Simulation summary

We ran r2SCAN ΔSCF on r2SCAN+rVV10 geometries on a surface Hf atom (bonded to 5 O and F, and to C of the adsorbate; 3.3 Å below the adsorbate-free surface's top heavy atom) beside intact adsorbed InMe3 on F-terminated amorphous HfO2 (6.7 F nm⁻²) (θ = 0.84 nm⁻²) (remark: its lab check passed, but had no case like this; one small patch, and a learned potential made the glass; the surface is metastable, as it has a lower form; less sure for a transition metal in a compound) and found that its core-level Hf 4f7/2 binding-energy shift (relative to the substrate's own line) is 0.74 eV, its initial-state part of the Hf 4f7/2 shift (relative to the substrate's own line) is 0.76 eV and its final-state (screening) part of the Hf 4f7/2 shift (relative to the substrate's own line) is -0.02 eV.